1. NbSi2 in P6222, In_Si defect, rich limits set by the pure elements or spontaneous vacancies, ignoring other compounds: DFT-r2SCAN (remark: not checked against measurements) solution energy of In under Nb-rich conditions, relative to bulk In 0.95 eV, solution energy of In under Si-rich conditions, relative to bulk In 1.75 eV
2. Ti5Si3 in P63/mcm, B_i defect, most stable site, B next to 6 Ti, B taken from α-rhombohedral B: PBEsol on rescaled r2SCAN geometries (remark: not checked against measurements) dissolution energy neglecting zero-point vibrations -1.12 eV
3. TiSi in Pnma, Cr_Si defect: RPBE on r2SCAN geometries (remark: not checked against measurements) Cr impurity formation energy, referenced to bulk Cr and bulk Si 2.31 eV
4. NiSi2 in Fm-3m, Os_Ni defect, rich limits set by the pure elements or spontaneous vacancies, ignoring other compounds: RPBE on r2SCAN geometries (remark: not checked against measurements) solution energy of Os under Ni-rich conditions, relative to bulk Os -0.10 eV, solution energy of Os under Si-rich conditions, relative to bulk Os -1.04 eV
5. Ti2AlN in P63/mmc, C bound to the Ti vacancy, C next to 3 Al and 3 Ti, including the vacancy's formation, C taken from diamond, removed Ti referred to the pure element: RPBE on rescaled r2SCAN geometries (remark: not checked against measurements; a site further from the vacancy may bind it more) dissolution energy neglecting zero-point vibrations 4.36 eV
6. Mo3Si in Pm-3n, Co on Si's site, rich limits set by the pure elements or spontaneous vacancies, ignoring other compounds: RPBE on r2SCAN geometries (remark: not checked against measurements) solution energy of Co under Mo-rich conditions, relative to bulk Co 0.21 eV, solution energy of Co under Si-rich conditions, relative to bulk Co 1.43 eV
7. Ti in P63/mmc, Cl trapped at a vacancy, Cl next to 5 Ti, including the vacancy's formation, Cl taken from Cl2 gas: r2SCAN+rVV10 on rescaled r2SCAN geometries (remark: not checked against measurements) dissolution energy neglecting zero-point vibrations 0.42 eV, solution energy including r2SCAN zero-point energy 0.45 eV
8. Nb2N in P-31m, Ca on Nb's site, rich limits set by the pure elements or spontaneous vacancies, ignoring other compounds: optB86b-vdW on r2SCAN geometries (remark: not checked against measurements) solution energy of Ca under Nb-rich conditions, relative to bulk Ca 1.44 eV, solution energy of Ca under N-rich conditions, relative to bulk Ca -0.14 eV